Computed values

When Ga6P3As2Sb (#8) is calculated with HSE06, the calculated max. energy gap near EF is 1.036 eV and the calculated HOMO-LUMO gap is 1.036 eV.